Calculated properties

Task: estimate the LDA result for Al3 Hf3 Ni1 Pt2 (space group P-62m) (uniaxially strained by +0.8% along [0001]).
Answer: average DOS within approximately ±0.2 eV of the Fermi level 0.288 states/eV per atom, strain energy 0.465 meV per atom and σ (uniaxial, tension positive) 0.872 GPa